r2SCAN+rVV10 run on orthorhombic Ba2BiSb (space group Amm2) finished: electronic density of states N(E_F) with SO coupling = 0.31 per eV per atom
r2SCAN meta-GGA run on PdP4 (space group P21/c) (remark: metallic, and in good metals electrons carry most of the heat) finished: Pugh's ratio B/G = 2.44, longitudinal sound velocity = 5.72 km/s, sound velocity v_T (shear mode) = 2.94 km/s, average sound velocity = 3.30 km/s, Θ_D = 382 K, theoretical minimum κ_L = 0.98 W/mK
r2SCAN shifted to the HSE06 gap run on BaAg2ZrF8 (space group P2/m) finished: RI at 589 nm (vibration direction 39° from a) = 1.57, refractive index n along [010] at λ = 589 nm = 1.60, refractive index at 589 nm at 44° to the c axis = 1.61
r2SCAN+rVV10 run on CsMgUSe3 (space group P21/m) finished: site-resolved magnetic moment (U) = 2.66 μB